BEEF-vdW predicts that SrTeSe₂ in P4mm (remark: without LO-TO splitting) has a highest optical phonon frequency at Γ of 135 cm⁻¹.

PET-MAD-S 1.6 (machine-learned potential) predicts that CaSnTe₂ in P4/mmm (remark: without LO-TO splitting) has a highest optical phonon frequency at Γ of 164 cm⁻¹.

GGA-PBEsol predicts that AgBiTe2 in I-42d (remark: without LO-TO splitting) has a highest optical phonon frequency at Γ of 136 cm⁻¹.

PET-OMat-S (machine-learned potential) predicts that HfRhNiZn in I-4m2 (remark: without LO-TO splitting) has a highest optical phonon frequency at Γ of 191 cm⁻¹.

SevenNet-l3i5 (machine-learned potential) gives ScB4N5 in I-4 (remark: without LO-TO splitting) a highest optical phonon frequency at Γ of 947 cm⁻¹.

r²SCAN gives YLuIn2Al4 in P4/mmm (remark: without LO-TO splitting) a highest optical phonon frequency at Γ of 274 cm⁻¹.

MACE-MPA-0 (machine-learned potential) gives CrIr₃Rh₂ in Amm2 (remark: without LO-TO splitting) a highest optical phonon frequency at Γ of 259 cm⁻¹.

SevenNet-l3i5 (machine-learned potential) gives TcPdO₄ in P2₁/c (remark: without LO-TO splitting) a highest optical phonon frequency at Γ of 670 cm⁻¹.

HSEsol gives SrCuMnGe₂ in I4̄m2 (remark: without LO-TO splitting) a highest optical phonon frequency at Γ of 235 cm⁻¹.

SevenNet-l3i5 (machine-learned potential) gives AlVO4 in Cmcm (remark: without LO-TO splitting) a highest optical phonon frequency at Γ of 924 cm⁻¹.

GGA-PBEsol gives Ru2Co5Ni in I4/mmm (remark: without LO-TO splitting) a highest optical phonon frequency at Γ of 288 cm⁻¹.

MACE-MPA-0 (machine-learned potential) gives CrPt6In in P4/mmm (remark: without LO-TO splitting) a highest optical phonon frequency at Γ of 212 cm⁻¹.